| Crystal | Space group | Functional | Result |
|---|---|---|---|
| TaPdHg₂ | P4/mmm, no. 123 | HSE06 | theoretical band gap 0.0 eV |
| Ba₂Os₃O₈ | C2/m, no. 12 | LDA | density of states within about 0.4 eV of the Fermi level 0.606 states/eV per atom |